Simulation summary

Tm7P3S6 (P-31m) / r2SCAN+rVV10 (remark: 4f moments left out) / magnetic moment 0.00 μB/atom
MnCo<sub>2</sub> (P-3m1, trigonal) / DFT-r2SCAN / magnetic moment 2.41 μB/atom